Calculated properties

| Crystal | Space group | Theory | Remark | Alloy formation enthalpy from the Cmcm parent compounds SrSn4 and LaSn4 [meV/atom] |
|---|---|---|---|---|
| orthorhombic SrLaSn8 | Amm2 | r²SCAN | doubtful: it includes the strain energy of another functional's geometry | -1.225 |